An O atom (bonded to 1 Ga and 3 Zn; 2.84 Å from the defect) at an O vacancy holding one H (charge +1; as H on metal; the missing O was bonded to 3 In and 1 Ga; nearest metals In at 2.1 Å, In at 2.2 Å, Ga at 2.3 Å, In at 2.3 Å and Ga at 3.3 Å) in non-crystalline InGaZnO$_4$ was studied in HSE06 on r2SCAN geometries (remark: such values missed their lab check; a learned potential made the glass), where its quadrupole coupling C_Q of ¹⁷O equals -4.32 MHz.